Compound	Space group	System	Method	Remark	Result
RuAl	Pm-3m	random substitution of aluminum by zirconium, 2.8 per 100 lattice sites, or 6% of the Al sites, atoms at rest, averaged over directions	PBEsol + Kubo-Greenwood	-	residual resistivity 12.6 μΩ cm; residual resistivity per defect concentration 4.5 μΩ cm per % of sites
SiH4* → SiH3* + H* on NiSi2(111), Si-terminated, 5.2 CH2CHCH2 nm⁻² precoverage	-	1.15 nm² cell	optB88-vdW//rev-vdW-DF2	not checked against measurements; the surface itself rearranges; the layer has a lower arrangement that the search missed; the search may have missed a lower arrangement of the layer	reaction energy (each species adsorbed separately) -0.46 eV
amorphous indium gallium zinc oxide with an atomic ratio of In:Ga:Zn = 1:2:1	-	O atom (of a hydroxyl; neighbours Zn at 1.95 Å (which has 4 O), Zn at 1.95 Å (4 O), In at 2.64 Å (4 O); H at 0.979 Å; 0.98 Å from the defect) at interstitial H (charge -1; as a hydroxyl; nearest metals Zn at 2.3 Å, Zn at 2.4 Å, Ga at 2.6 Å, Zn at 2.8 Å and Ga at 3.1 Å)	r²SCAN ΔSCF	a learned potential made the glass; metals trap two of the electrons, and in HSE06 such forms are almost never as stable as charge +1; without the cell's charged background, about 0.2 eV higher per unit of positive charge	core-level O 1s binding-energy shift (relative to its element's mean in the defect-free film) 0.51 eV
HfZrO4	Pc	Mg-vacancy pair (Mg_{Hf}–v_{O}), on the O site with 2 Hf + 1 Zr neighbours at a mean 2.11 Å, net spin 0 μB at charge 0 and 1 μB at charge -1	DD-r²SCAN	such values missed their lab check	vertical emission energy if radiative (electron capture at charge 0) 0.44 eV; vertical photoionization energy (electron release from charge -1) 2.74 eV
monoclinic HfO2	P2_1/c	Ba-vacancy pair (Ba_{Hf}–v_{O}), on the O site with 3 Hf neighbours at a mean 2.08 Å, net spin 1 μB at charge -1 and 0 μB at charge -2	hybrid DFT (HSE06)	the host also self-traps holes; such values missed their lab check	emission width at 0 K (hole capture at charge -2) 0.48 eV
silicon (100) surface, initially bare with p(2×2) buckled dimers, with 5.1 × 10¹⁴ I atoms/cm² adsorbed	-	1.18 nm² cell	r²SCAN+rVV10	from a provisional projection	mean I-Si ICOHP (added I bonded to 1 Si) -5.55 eV; mean I-Si bond order ICOBI (added I bonded to 1 Si) 0.97
4H-SiC	P63mc	Nb on Si's site, 4H polytype, charge 0, spin 1/2, on the quasi-cubic site of Si, about C1 symmetry, nucleus: Si with 4 C at 1.86 to 1.91 Å, 3.02 Å from the atom with the most spin	DD-PBE0 on HSE06 geometries	not fully relaxed	net spin on the atom (in its Voronoi cell) 0.014 electrons
amorphous In-Ga-Zn oxide (In:Ga:Zn = 1:1:4)	-	O atom (bonded to 1 In and 3 Zn; 3.00 Å from the defect) at an O vacancy holding two H (charge 0; as two H on metals; the missing O was bonded to 2 In and 2 Zn; nearest metals In at 2.0 Å, Zn at 2.1 Å, Zn at 2.2 Å, In at 2.9 Å and Ga at 3.1 Å)	DFT (r2SCAN)	not checked against measurements; a learned potential made the glass; with the core hole its sign may differ	initial-state O 1s binding-energy shift (relative to its element's mean in the defect-free film) 0.45 eV; initial-state O 1s binding-energy shift (relative to the same atom without the defect) 0.21 eV
normally bonded Si-N pair near the polar-face 4H-SiC/nitrided SiO2 interface	-	1.2 Å into the 4H-SiC from interface 2, the C face, (000-1), of 4H-SiC against nitrided SiO2, total charge 0, reaction: among the atoms of Si-N + H2O, a step that breaks O-H and forms N-H and Si-O	HISS	one path at one site in one model; a more direct path may be much lower; not checked against measurements	forward barrier 0.54 eV; reverse barrier 0.46 eV
chlorinated α-phase Al2O3(0001) bearing 5.1 terminal chlorine (Cl) and 5.1 bridging OH groups per nm²	-	Si atom (in C4H12NSi; bonded to 2 H and N, and to 3 O of the surface) of the adsorbed product of the step O-H* + SiH2(NEt2)2 → O-SiH2(NEt2)* + HNEt2, coverage 0.73 per nm²	PBEsol ΔSCF on r²SCAN+rVV10 geometries	its lab check passed, but had no case like this; the product may have lower forms	core-level Si 2p3/2 binding energy (from the vacuum level of the adsorbate-free surface, calibrated to one measured line) 108.29 eV
Si-O hydrolysis of SiF3-OZr(OH)3 (Zr silicate cluster) aided by H3PO4(aq)	-	3 further explicit waters, etchant at 1 mol/L, associative path	r²SCAN-D4/SMD//B3LYP-D4	this method missed its lab check; includes the metal's uptake of water; the metal may hold too few waters; forms with a further bridge, which can be much lower, were left out	Gibbs energy of the product complex relative to the separated reactants (25 °C) -44.3 kJ/mol
GaSb (F-43m) with Zn on 6.25% of the Ga sites (1.1×10²¹ cm⁻³)	-	periodic array of neutral dopants, at the undoped r2SCAN+rVV10 lattice, no spin-orbit coupling	LAK on r²SCAN geometries	not checked against measurements	Fermi level below the valence band edge (undoped host with as many holes in jellium) 0.387 eV